Simulation summary

compound & space group & functional & incompressibility [GPa] \\
\hline
LiCN & Pnma, #62 & r²SCAN+rVV10 & 7 \\